DFT results

RbNa2TaO4 in I-42m by r2SCAN+SOC -> valence spin splitting 0.00 meV, conduction spin splitting 0.00 meV
As₂Cd₂Mg in P-3m1 by r2SCAN+SOC -> valence spin splitting 0.00 meV, valence spin splitting coefficient α 0.00 eV Å, conduction spin splitting 0.00 meV, conduction spin splitting coefficient α 0.00 eV Å
AsS₂Sb₂ in C2/m by r2SCAN+SOC -> valence spin splitting 0.00 meV, valence spin splitting coefficient α 0.00 eV Å, conduction spin splitting 0.00 meV, conduction spin splitting coefficient α 0.00 eV Å
γ-antimony trioxide by r2SCAN+SOC -> valence spin splitting 25 meV, conduction spin splitting 0.00 meV, conduction spin splitting coefficient α 0.09 eV Å
barium indate in C2/c by r2SCAN+SOC -> valence spin splitting 0.00 meV, valence spin splitting coefficient α 0.00 eV Å, conduction spin splitting 0.00 meV, conduction spin splitting coefficient α 0.00 eV Å
NaO₅PTi in Pna2₁ by r2SCAN+SOC -> valence spin splitting 0.00 meV, conduction spin splitting 0.00 meV
ferroelectric rubidium dihydrogen phosphate by r2SCAN+SOC -> valence spin splitting 0.00 meV, conduction spin splitting 0.00 meV
Br₈Rb₆Zn in R-3 by r2SCAN+SOC -> valence spin splitting 0.00 meV, valence spin splitting coefficient α 0.00 eV Å, conduction spin splitting 0.00 meV, conduction spin splitting coefficient α 0.00 eV Å